First-principles data

* elemental gallium-I, (010) surface, film thickness 11.6 Å: PBE+rVV10L (remark: doubtful: it includes the strain energy of another functional's geometry) surface energy 1.00 J/m^2; vs measured: Ga (Cmce): mean surface energy = 0.77 J/m² (293 K)
* BCT-zinc monoxide, (100) surface, film thickness 5.5 Å: PBEsol+D3(BJ) surface energy 1.15 J/m^2
* WMoSi4 (Cmmm), (010) surface, film thickness 7.9 Å: GGA-PBEsol electronic density of states near the Fermi level (within about 0.2 eV) 0.493 states/eV per atom
* Y2CdS4 (I41/amd), In substituting for Cd, sublattice concentration 1/4: r²SCAN calculated maximum bandgap in the neighbourhood of the Fermi energy 1.246 eV, calculated E_gap (HOMO-LUMO) 0.000 eV
* hafnium germanate (HfGeO4) (Cmmm), neutral Ge monovacancy, 24-atom supercell: MS2 calculated maximum bandgap in the neighbourhood of the Fermi energy 2.242 eV, calculated E_gap (HOMO-LUMO) 0.416 eV
* Li2Si (R-3m), neutral Si monovacancy, supercell size: 24 atoms, chemical potential limit: Si-rich: r²SCAN E_f 1.24 eV
* Cs2Os4O11N (P1), far configuration: r2SCAN+SOC electronic density of states near the Fermi level (within about 0.4 eV) 0.497 states/eV per atom
* antiperovskite Y3TlC (Pm-3m), neutral Y-on-Tl antisite, 40-atom cell: PBE0 total magnetic moment per cell 2 Bohr magnetons, largest single-site spin moment (m_max) 0.704 Bohr magnetons
* ScHf2Nb (Pmm2): GGA-PBE electronic density of states near the Fermi level (within about 0.4 eV) 1.024 states/eV per atom
* Si2CO6 (C2), Sb substituting for Si, doped with 12.5% antimony: GGA-PBEsol total magnetic moment per cell 1 Bohr magnetons, largest single-site spin moment (m_max) 0.167 Bohr magnetons
* IrPd2NiGe2 (P21/m), (010) surface, film thickness 5.7 Å: rVV10 workfunction 5.03 eV
* MgZnSn4O10 (Amm2), In substituting for Sn (site 1 of 2), sublattice concentration 1/12: PBE+D3(BJ) (remark: doubtful) total magnetic moment per cell 0.997 Bohr magnetons
* Sr2CuO2I2, La substituting for Sr in a sheet, doped with 25% lanthanum: GGA-PBE electronic density of states near the Fermi level (within about 0.4 eV) 0.093 states/eV per atom
* BaAg2SnSe4 (I222), (010) surface, film thickness 7.4 Å: GGA-PBEsol electron affinity 4.03 eV
* CoPtNi (P3m1), neutral Ni vacancy, 27-atom cell: GGA-PBEsol mean outward relaxation of the nearest neighbours around the defect -0.010 Å, maximum host-atom displacement Δr_max 0.033 Å
* TiSiGe (Fdd2), (100) surface, film thickness 4.9 Å: LDA workfunction 4.79 eV
* C40 TaSi2 (P6422): GGA-PBEsol a 4.765 Å, cell parameter along the c axis 6.555 Å, density ρ 9.166 g/cm3, average nearest-neighbor distance 2.566 Å, shortest interatomic contact 2.550 Å; vs measured: a = 4.782, c = 6.565 Å (CrSi2 type), density = 9.1 g/cm³ (ceramic, 298 K)
* PbMgSeTe (R3m), (11-20) surface, film thickness 8.5 Å: LDA electron affinity 3.82 eV
* rock-salt sodium iodide, (110) surface, film thickness 9.1 Å: GGA-PBEsol average nearest-neighbor distance 3.087 Å, slab thickness d between the centres of the outermost atoms 6.990 Å, shortest interatomic contact 3.063 Å
* ZrScN2 (P4/mmm): GGA-PBE density ρ 5.821 g/cm3, average nearest-neighbor distance 2.267 Å, Sc–neighbour distance averaged over the 6 closest atoms 2.271 Å, Zr–neighbour distance averaged over the 6 closest atoms 2.271 Å
* lutetium(III) nitride (LuN), (001)-cut slab, with a thickness of about 10 Å: PW91 IP 3.32 eV
* lanthanum hexaboride (LaB6) (Pm-3m), Al substituting for B, sublattice concentration 1/24: GGA-PBEsol electronic density of states near the Fermi level (within about 0.4 eV) 0.133 states/eV per atom
* CdHgTe2 (P3m1), (11-20) surface, film thickness 11.5 Å: GGA-PBE (remark: doubtful: it includes the strain energy of another functional's geometry) surface energy 0.13 J/m^2
* K2PtSi2 (P-3m1), (11-20) surface, film thickness 8.6 Å: GGA-PBE electron affinity 3.54 eV
* Pa2SO3 (Pn-3m): HSE calculated E_g 0.00 eV
* Ta4WC5 (Immm), (010) surface, 4.4 Å film: GGA-PBE electronic density of states near the Fermi level (within about 0.2 eV) 0.418 states/eV per atom
* GeSiO4 (C2221), (110) surface, film thickness 10.0 Å: PBE0@PBE IP 9.80 eV
* Sn2Sb2Se5 (Cm), (010) surface, film thickness 11.8 Å: WC IP 4.65 eV
* beta-trisilicon tetranitride, neutral interstitial H, 42-atom supercell: GGA-PBE (remark: doubtful: the moment doesn't fit the electron count, so bands are partly filled on this k-mesh) total magnetic moment per cell 0.554 Bohr magnetons, largest single-site spin moment (m_max) 0.019 Bohr magnetons
* LuNiBi (I-4m2), Te substituting for Bi, doped at 1 in 8, biaxially strained by -1% in the (001) plane: GGA-PBEsol ΔE_sub -0.32 eV
* RuCoGeSi, (100)-cut slab, film thickness ~14 Å, plane indexed on the ordered lattice, Pd replacing the outermost Ge atoms: GGA-PBEsol electronic density of states near the Fermi level (within about 0.2 eV) 0.778 states/eV per atom, spin polarization around the Fermi energy -17.72 %, largest single-site spin moment (m_max) 1.155 Bohr magnetons
* dititanium nitride (Ti2N) (I41/amd), (001) surface, film thickness 6.5 Å: RPBE workfunction 3.36 eV